First-principles data

Task: estimate the transition-state theory on HSE06-D3(BJ)//r2SCAN+rVV10 result for tricarbonyl(2,3-dimethylbutadiene)ruthenium adsorbed on a full inhibitor layer of acetic acid (bound by AcOH + OH* → C2H3O2* + H2O; 0.7 per nm²) on methylated amorphous SiO2 (a model of SiOCH), with 2.8 Si-CH3 and 1.4 OH per nm² (1.45 nm² cell) (remark: not checked against measurements; one patch of a glass that a learned potential made; the slab may have a lower form; with estimated vibrations).
Answer: log10 of the first-order rate constant for molecular desorption in s⁻¹ at 150 °C 11.7 and log10 of the first-order rate constant for molecular desorption in s⁻¹ at 250 °C 13.0